First-principles data

Task: estimate the DFT-PBEsol result for Sb-site Pb (Pb(Sb)) in SbFeO₃ [R3c] (1 of 6 replaced).
Answer: ΔE_sub 0.48 eV

Task: estimate the DFT (LDA) result for Nb-site Sb (Sb(Nb)) in copper niobium selenide [P-42m] (1 in every 4, with -3% equibiaxial strain parallel to (001) in the ordered crystal's frame) (remark: doubtful: it includes the strain energy of another functional's geometry).
Answer: ΔE_sub 4.35 eV

Task: estimate the DFT-PBEsol result for Sb substituting for Pd in K2PdCl4 [P4/mmm] (1 in 4).
Answer: ΔE_sub 0.22 eV

Task: estimate the PBE+rVV10L result for S-site Sb (Sb(S)) (site 1 of 4) in ordered W₀.₇₅Mo₀.₂₅S₂ [Pmm2] (1 of 16 replaced) (remark: doubtful: it includes the strain energy of another functional's geometry).
Answer: ΔE_sub 2.73 eV

Task: estimate the PET-MAD-S 1.6 (machine-learned potential) result for As-site Sn (Sn(As)) in famatinite-type Cu₃AsSe₄ (1 of 4 replaced).
Answer: ΔE_sub -1.14 eV

Task: estimate the DFT-PBE result for O substituting for P in B2PN [P-4m2] (1 in 8).
Answer: ΔE_sub -2.43 eV

Q: What does DFT-PBEsol give for Sb substituting for As in BaCu2As2 [I4/mmm] (1 in 10)?
A: The ΔE_sub is 0.27 eV.

Task: estimate the DFT-PBE result for In-site Zn (Zn(In)) in KInTe₂ [I4/mcm] (1 of 8 replaced) (remark: doubtful: it includes the strain energy of another functional's geometry).
Answer: ΔE_sub 0.92 eV

Task: estimate the DFT-PBE result for Si-site Ga (Ga(Si)) in SnGeSi [P-3m1] (1 of 8 replaced) (remark: doubtful: it includes the strain energy of another functional's geometry).
Answer: ΔE_sub -0.22 eV

Task: estimate the revPBE result for Si-site As (As(Si)) in Ge₅Si [I-4m2] (1 of 5 replaced) (remark: doubtful: it includes the strain energy of another functional's geometry).
Answer: ΔE_sub 0.26 eV

Task: estimate the PET-OMAD-S (machine-learned potential) result for Zr-site Nb (Nb(Zr)) in ZrWAlC [P-6m2] (1 of 8 replaced).
Answer: ΔE_sub 0.31 eV

Q: What does PET-OMAD-S+D3(BJ) (machine-learned potential) give for Sn-site Sb (Sb(Sn)) (site 2 of 2) in tin(IV) oxide [Cmmm] (1-in-8 doping, with +1% equibiaxial strain parallel to (110))?
A: The ΔE_sub is 1.58 eV.